First-principles data

Q: What does r2SCAN molecular dynamics give for the recoil ejection of SiH from the surface of Si(110) with one chemisorbed hydrogen atom on every atop site (kick 50° from the outward normal at a random open azimuth to the group SiH as a whole, which has 3 Si-Si bonds to the surface and whose Si lies 1.22 Å below the highest atom, 1.25 nm² cell at 0 K, one trajectory after a recoil of 12.64 eV)?
A: The rise of the SiH (at 91.21 fs) is 3.51 Å, the rise of the SiH (at 120.83 fs) is 4.01 Å and the rise of the SiH (at 155.54 fs) is 4.50 Å.

Q: What does r2SCAN+rVV10 give for Ta(NtBu)(NEt2)3 adsorbed on amorphous Al2O3 with 7.2 OH per nm² (coverage 0.45 per nm², reacted: TaC16H41N4 (with H2 from the surface, on O)) (remark: not checked against measurements; one small patch, and a learned potential made the glass; the surface is metastable, as it has a lower form; other products may be lower)?
A: The reactive adsorption energy from the gas (negative if exothermic) is -2.18 eV.

Q: What does optB88-vdW//rev-vdW-DF2 give for the reaction Pt(cod)* → Pt* + cod* on Si-terminated PtSi(011) (axes b < a < c) (cod: 1,5-cyclooctadiene) (remark: this method puts whole depositions too far uphill)?
A: The reaction energy (each species adsorbed separately) is 0.43 eV.

Task: estimate the r2SCAN+rVV10 result for AlMe2Cl adsorbed on α-cristobalite SiO2(101) with 4.9 NH2 per nm² (non-dissociative adsorption, θ = 0.61 nm⁻²) (remark: the surface is metastable, as it has a lower form).
Answer: deformation energy of the surface 0.36 eV, deformation energy of the adsorbate 0.43 eV, interaction energy of the deformed adsorbate and surface -2.59 eV and nonlocal dispersion term of the adsorption energy -0.28 eV

Task: estimate the HSE06 + Boltzmann transport with a constant mean free path result for Ta3Bi2S6 (P6_3/mcm, No. 193) (r2SCAN-relaxed structure) (remark: not checked against measurements).
Answer: transverse orbital magnetoresistance Δρ/ρ (averaged over three axes, with field times mean free path at 100 T nm) 1.4 %, transverse orbital magnetoresistance Δρ/ρ (averaged over three axes, with field times mean free path at 1000 T nm) 25 %, longitudinal orbital magnetoresistance Δρ/ρ (averaged over three axes, with field times mean free path at 100 T nm) 0.15 % and longitudinal orbital magnetoresistance Δρ/ρ (averaged over three axes, with field times mean free path at 1000 T nm) 2.3 %

Q: What does HISS give for a vacancy of O next to a vacancy of O in β-Ga2O3 (C2/m) (on the O site with 3 Ga neighbours at a mean 1.91 Å and the O site with 4 Ga neighbours at a mean 2.01 Å, net spin 1 μB at charge +3 and 0 μB at charge +2, in a metastable form at charge +2) (remark: one charge is never the lowest (negative U); the pair isn't bound at some charges; the host also self-traps holes; such values missed their lab check)?
A: The vertical emission energy if radiative (hole capture at charge +2) is 0.94 eV and the vertical photoionization energy (hole release from charge +3) is 3.99 eV.

Q: What does RPBE on rescaled r2SCAN geometries give for a free-standing 0.55 nm diameter [10-10] nanowire of osmium (Os) (P6_3/mmc, No. 194) (periodic cell containing 8 atoms) (remark: functionals differ widely on its moments; its moments gain little, and may vanish with more k-points)?
A: The largest atomic magnetic moment is 0.00 μB.

Task: estimate the HSE06 on r2SCAN geometries result for a Zn atom (bonded to 4 O; 2.51 Å from the defect) at an O vacancy holding one H (charge +1; as H on metal; the missing O was bonded to 3 In and 1 Zn; nearest metals In at 2.0 Å, In at 2.3 Å, In at 2.5 Å, Zn at 2.6 Å and Zn at 2.6 Å) in amorphous indium zinc oxide with an atomic In:Zn ratio of 1:1 (remark: such values missed their lab check; a learned potential made the glass).
Answer: quadrupole coupling C_Q of ⁶⁷Zn 40.4 MHz

Task: estimate the r²SCAN result for an O atom (bonded to 1 Ga and 3 Zn; 3.46 Å from the defect) at an O vacancy (charge +2; the missing O was bonded to 1 In, 1 Ga and 2 Zn; nearest metals Zn at 2.6 Å, Zn at 2.9 Å, Ga at 3.1 Å, In at 3.1 Å and In at 3.4 Å) in amorphous In-Ga-Zn oxide (In:Ga:Zn = 3:1:2) (remark: such values missed their lab check; a learned potential made the glass; includes a lasting rearrangement of the glass).
Answer: quadrupole coupling C_Q of ¹⁷O 3.46 MHz and field-gradient asymmetry η 0.33

Task: estimate the HSE06 on r2SCAN geometries (VASP) result for Tl on Ga's site at the antiphase boundary on (110) in GaAs (F-43m) (after sliding sideways from the ideal structure, charge 0, relative to its site in the bulk) (remark: not checked against measurements; the reference site may not be converged).
Answer: site energy (0.9 Å from the fault's middle, beside 1 Ga and 3 As) -0.177 eV and site energy (3.0 Å from the fault's middle, beside 4 As) -0.076 eV

Q: What does HSE06 at r2SCAN's lattice give for the complex formed by a substitutional Al impurity at the Ga site and the O self-interstitial in indium gallium zinc oxide (InGaZnO4) (P2/m, No. 10) (row-ordered Ga/Zn, charge state +2, C1 symmetry)?
A: The mean distance from O to 2 O neighbours (for the defect's O) is 1.421 Å and the mean distance from Al to 3 O neighbours (for the defect's Al) is 1.788 Å.

Task: estimate the PBEsol on rescaled r2SCAN geometries result for a free-standing 0.75 nm diameter [111] nanowire of niobium metal (Nb) (Im-3m, No. 229) (temperature 300 K, axial current flow, 7 atoms in the 1D unit cell) (remark: not checked against measurements).
Answer: ballistic conductance 9.01 G₀, ballistic conductance per cross-sectional area 1.60 ×10¹⁵ S/m², ratio to the bulk's ballistic conductance per area 0.835, ratio to the bulk's conductivity (at the same constant relaxation time) 0.741 and share of the ballistic conductance in the majority spin channel 50 %

Q: What does PBEsol + Boltzmann transport with a constant mean free path give for Ga3Pt2 (P-3m1, No. 164) (r2SCAN-relaxed structure) (remark: the same calculation in r2SCAN missed its lab check)?
A: The ordinary weak-field Hall coefficient at 295 K (negative if electron-like) (field along a) is 8.32 ×10⁻¹⁰ m³/C, the ordinary weak-field Hall coefficient at 295 K (negative if electron-like) (field along c) is 4.06 ×10⁻¹⁰ m³/C and the ordinary weak-field Hall coefficient at 295 K (negative if electron-like) (averaged over directions) is 6.90 ×10⁻¹⁰ m³/C.

Task: estimate the rev-vdW-DF2 result for CHCCHCCHCHO adsorbed on Ru(0001).
Answer: zero-point energy change on adsorption -0.01 eV, net Bader charge on the adsorbate -1.32 e, work function change on adsorption (one adsorbate per 1.02 nm²) -0.54 eV and highest harmonic wavenumber of the adsorbate 3033 cm-1

Q: What does transition-state theory on r2SCAN+rVV10 with RPBE's prefactor give for a single Ru adatom on one layer of pseudomorphic Ni on Co(0001) (remark: not checked against measurements; the added element's arrangement is assumed; only a scale, as the barrier is under 3 kT)?
A: The rate per path of hopping in the easiest direction (250 °C) is 1.4e+11 s⁻¹ and the rate per path of hopping in the easiest direction (400 °C) is 2.5e+11 s⁻¹.

Q: What does r2SCAN+rVV10 give for magnesium and zirconium co-doped AlN, hexagonal BN-like polymorph with planarity enforced, 4.17% and 4.17% of cation sites respectively (zero stress, one Al44Mg2Zr2N48 special quasirandom structure (SQS))?
A: The effective coordination number of Al is 4.6, the mean bond length of Al is 1.950 Å, the effective coordination number of Mg is 4.9, the mean bond length of Mg is 2.076 Å, the effective coordination number of Zr is 4.9 and the mean bond length of Zr is 2.087 Å.